First-principles data

Task: estimate the HSE result for ordered Mg0.25Zn0.75O [Cm].
Answer: HSE06 max(m*_DOS,e, m*_DOS,h) 2.72 m₀